First-principles data

Formula & System & Functional & Si-F distance at the transition state (a bond that the reaction forms) [Å] & O-H distance at the transition state (a bond that the reaction forms) [Å] & Scissile F–H bond length in the transition structure [Å] & Scissile Si–O bond length in the transition structure [Å] & Transition-state imaginary frequency ν‡ (lower limit) [cm⁻¹] \\
\hline
(101)-oriented α-cristobalite SiO2 with 4.9 single surface silanol groups per square nanometer & etch step (*O)3SiF + HF(g) → (*O)2SiF2 + *OH (HF breaking the Si-O back bond; biaxially strained by +4%), 1.76 nm² supercell & r2SCAN+rVV10 & 1.92 & 1.15 & 1.22 & 1.77 & 606 \\